## deposition reaction IrH(CO)4 + 4 H2O → Ir + 4 CO2 + 9/2 H2 (solid Ir, all other species gaseous)
r2SCAN+rVV10//rev-vdW-DF2 results
remark: this method missed its lab check, putting depositions too far uphill
electronic energy change of the reaction, ΔE: -0.19 eV
Gibbs reaction energy at 200 °C, all gases at 1 bar each: -2.35 eV
Gibbs reaction energy at 300 °C, all gases at 1 bar each: -2.66 eV
Gibbs reaction energy at 400 °C, all gases at 1 bar each: -2.98 eV